Calculated properties

[HSE06] Na2CdPbO4 (No. 10): calculated widest gap near the Fermi level = 1.972 eV, calculated gap between filled and empty levels = 1.972 eV
[SOGGA] La2YNi (No. 99), (110) surface plane, 9.8 Å thick film (remark: doubtful: it includes the strain energy of another functional's geometry): surface energy = 0.89 J/m²
[r²SCAN] PtSnSe (No. 29), (100) surface plane, 6.3 Å thick film: electron affinity = 4.36 eV
[r²SCAN] Hf2GeSiO8 (No. 5): lattice constant a = 6.759 Å, lattice constant b = 10.45 Å, lattice constant c = 4.780 Å